| formula | symmetry | method | remark | result |
|---|---|---|---|---|
| copper gallium telluride | P3m1, trigonal | r²SCAN+SOC | The undoped crystal's own electrons and holes change the coefficient by 10 μV/K or more up to 10²⁰ per cm³ at 300 K, up to 10²¹ at 600 K and up to 10²¹ at 900 K, and the second set's often at heavier doping and lower temperature too. Those values, of which some even have their sign reversed, hang on the overlap, and on giving electrons and holes the same relaxation time. r2SCAN can close a real gap | 300 K conductivity-to-relaxation-time ratio (undoped) 23 ×10¹⁸ per Ω m s; 600 K conductivity-to-relaxation-time ratio (undoped) 31 ×10¹⁸ per Ω m s; 900 K conductivity-to-relaxation-time ratio (undoped) 39 ×10¹⁸ per Ω m s |
| RhSi | Pnma | r²SCAN+SOC | The undoped crystal's own electrons and holes change the coefficient by 10 μV/K or more up to 10²¹ per cm³ at 300 K, up to 10²¹ at 600 K and up to 10²¹ at 900 K, and the second set's often at heavier doping and lower temperature too. Those values, of which some even have their sign reversed, hang on the overlap, and on giving electrons and holes the same relaxation time. HSE06 gives these bands no gap | c-axis electrical conductivity per relaxation time σ/τ of the undoped material at 300 K 93 ×10¹⁸ per Ω m s; c-axis electrical conductivity per relaxation time σ/τ of the undoped material at 600 K 93 ×10¹⁸ per Ω m s; c-axis electrical conductivity per relaxation time σ/τ of the undoped material at 900 K 94 ×10¹⁸ per Ω m s |
| SrBiCuSe₃ | P2₁/m, monoclinic | HSE06+SOC | - | 600 K conductivity-to-relaxation-time ratio (undoped) 0.0017 ×10¹⁸ per Ω m s; 900 K conductivity-to-relaxation-time ratio (undoped) 0.047 ×10¹⁸ per Ω m s |
| GeTe | Pnma | r²SCAN+SOC | The undoped crystal's own electrons and holes change the coefficient by 10 μV/K or more up to 10¹⁹ per cm³ at 600 K and up to 10²⁰ at 900 K, and the second set's often at heavier doping and lower temperature too. Those values, of which some even have their sign reversed, hang on the gap, and on giving electrons and holes the same relaxation time. r2SCAN usually makes a gap too narrow. HSE06 gives these bands a gap of 0.48 eV | intrinsic electrical conductivity in the a direction divided by the relaxation time at 300 K 0.022 ×10¹⁸ per Ω m s; intrinsic electrical conductivity in the a direction divided by the relaxation time at 600 K 0.83 ×10¹⁸ per Ω m s; intrinsic electrical conductivity in the a direction divided by the relaxation time at 900 K 3.6 ×10¹⁸ per Ω m s; relaxation-time-normalized electrical conductivity of the undoped crystal parallel to the b axis at 300 K 0.0083 ×10¹⁸ per Ω m s; relaxation-time-normalized electrical conductivity of the undoped crystal parallel to the b axis at 600 K 0.34 ×10¹⁸ per Ω m s; relaxation-time-normalized electrical conductivity of the undoped crystal parallel to the b axis at 900 K 1.5 ×10¹⁸ per Ω m s |
| NbIrS₄ | Pmn2₁, orthorhombic | HSE06+SOC | - | intrinsic electrical conductivity in the a direction divided by the relaxation time at 600 K 0.0075 ×10¹⁸ per Ω m s; intrinsic electrical conductivity in the a direction divided by the relaxation time at 900 K 0.20 ×10¹⁸ per Ω m s; relaxation-time-normalized electrical conductivity of the undoped crystal parallel to the b axis at 600 K 0.0014 ×10¹⁸ per Ω m s; relaxation-time-normalized electrical conductivity of the undoped crystal parallel to the b axis at 900 K 0.025 ×10¹⁸ per Ω m s; c-axis electrical conductivity per relaxation time σ/τ of the undoped material at 600 K 0.00050 ×10¹⁸ per Ω m s; c-axis electrical conductivity per relaxation time σ/τ of the undoped material at 900 K 0.011 ×10¹⁸ per Ω m s |
| SrSi7P10 | P1 | HSE06+SOC | - | conductivity-to-relaxation-time ratio (undoped, most conductive direction, 900 K) 0.0036 ×10¹⁸ per Ω m s; undoped σ/τ along the second-best conducting axis at 900 K 0.0019 ×10¹⁸ per Ω m s; intrinsic conductivity per relaxation time σ/τ at 900 K along the least conductive axis 0.0018 ×10¹⁸ per Ω m s |
| CaAg₂GeSe₄ | I222, orthorhombic | r²SCAN+SOC | The undoped crystal's own electrons and holes change the coefficient by 10 μV/K or more up to 10¹⁸ per cm³ at 300 K, up to 10¹⁹ at 600 K and up to 10¹⁹ at 900 K, and the second set's often at heavier doping and lower temperature too. Those values hang on the gap, and on giving electrons and holes the same relaxation time. r2SCAN usually makes a gap too narrow. HSE06 gives these bands a gap of 0.63 eV | c-axis electrical conductivity per relaxation time σ/τ of the undoped material at 300 K 0.034 ×10¹⁸ per Ω m s; c-axis electrical conductivity per relaxation time σ/τ of the undoped material at 600 K 0.62 ×10¹⁸ per Ω m s; c-axis electrical conductivity per relaxation time σ/τ of the undoped material at 900 K 2.1 ×10¹⁸ per Ω m s |
| SnP4 | P21/c | r²SCAN+SOC | The undoped crystal's own electrons and holes change the coefficient by 10 μV/K or more up to 10²⁰ per cm³ at 300 K, up to 10²⁰ at 600 K and up to 10²¹ at 900 K, and the second set's often at heavier doping and lower temperature too. Those values, of which some even have their sign reversed, hang on the overlap, and on giving electrons and holes the same relaxation time. r2SCAN can close a real gap. HSE06 gives these bands no gap | conductivity-to-relaxation-time ratio (undoped, most conductive direction, 300 K) 57 ×10¹⁸ per Ω m s; conductivity-to-relaxation-time ratio (undoped, most conductive direction, 600 K) 71 ×10¹⁸ per Ω m s; conductivity-to-relaxation-time ratio (undoped, most conductive direction, 900 K) 89 ×10¹⁸ per Ω m s; undoped σ/τ along the second-best conducting axis at 300 K 37 ×10¹⁸ per Ω m s; undoped σ/τ along the second-best conducting axis at 600 K 43 ×10¹⁸ per Ω m s; undoped σ/τ along the second-best conducting axis at 900 K 50 ×10¹⁸ per Ω m s |